N vacancy in the near-interface region of a SiO2/Si3N4 heterostructure, 3-coordinated site (all Si) in amorphous Si3N4, 2.4 Å away from interface 2
functional: r2SCAN
remark: one site in one model; the same calculation in HSE06 missed its lab check
thermodynamic transition level ε(+1/0) relative to the valence band maximum of amorphous Si3N4: 1.62 eV
thermodynamic transition level ε(0/-1) relative to the valence band maximum of amorphous Si3N4: 2.12 eV